DFT results

SrPtAs [P63/mmc], (10-10) surface, ending in half a plane of Sr over PtAs | DFT-r2SCAN | direction-averaged surface stress (tensile positive) -0.9 N/m
tetragonal NbRu, (001) slab, terminated by half a layer of Ru over Nb | DFT-r2SCAN | direction-averaged surface stress (tensile positive) 1.9 N/m
FeSi-type ruthenium monosilicide, (100) slab, terminated by Ru over Si | DFT-r2SCAN | direction-averaged surface stress (tensile positive) 3.4 N/m
ScZrAl2 [P4/mmm], (110) surface, ending in ScZrAl2 over ScZrAl2 | DFT-r2SCAN | direction-averaged surface stress (tensile positive) 2.4 N/m